Computed values

Task: estimate the SevenNet-0 (machine-learned potential) result for MgGa2SnO6 (space group #146).
Answer: mean atomic volume 10.9 Å^3/atom

Task: estimate the r²SCAN+D3(BJ) result for C14H4Te12 (space group #4).
Answer: mean atomic volume 21.5 Å^3/atom

Task: estimate the MACE-MPA-0 (machine-learned potential) result for Ir3AgCu2 (space group P3m1).
Answer: mean atomic volume 14.3 Å^3/atom

Task: estimate the PET-OMat-S (machine-learned potential) result for NbMoTi2O8 (space group C222) (-1.5% biaxial strain in the (001) plane).
Answer: mean atomic volume 12.7 Å^3/atom

Task: estimate the BEEF-vdW result for Zr4TaN4 (space group I4/m).
Answer: mean atomic volume 13.1 Å^3/atom

Task: estimate the DFT-r2SCAN result for Li2SnTe3 (space group Imm2).
Answer: mean atomic volume 32.6 Å^3/atom

Task: estimate the GFN1-xTB (tight binding) result for In2PAs (space group #115).
Answer: mean atomic volume 27.3 Å^3/atom

Q: What does vdW-DF-cx give for TaSTe (space group F-43m)?
A: The mean atomic volume is 23.6 Å^3/atom.

Task: estimate the MS0 result for In2Ga2N3As (space group #160).
Answer: mean atomic volume 16.2 Å^3/atom

Q: What does r²SCAN0+SOC give for Cd4MgHgSe4Te2 (space group #25)?
A: The mean atomic volume is 30.1 Å^3/atom.

Task: estimate the DFT-PBEsol result for tungsten(VI) sulfide (WS3) (space group #221) (uniaxial strain ε = +1% along [111]) (remark: doubtful: the k-mesh, or the interpolation on it, may be too coarse).
Answer: mean atomic volume 25.1 Å^3/atom

Task: estimate the DFT-r2SCAN result for Ba3Sr3Ir3Al2Ga (space group #8) (uniaxial strain ε = +0.8% along [010]).
Answer: mean atomic volume 35.2 Å^3/atom